First-principles data

At the LDA level, rhombohedral ordered ZnSe0.5Te0.5 (R-3m) shows a density of states N(E) averaged over approximately E_F ± 0.2 eV of 0.336 states/eV per atom and a Fermi-surface average of v_F of 6.362 10⁵ m/s.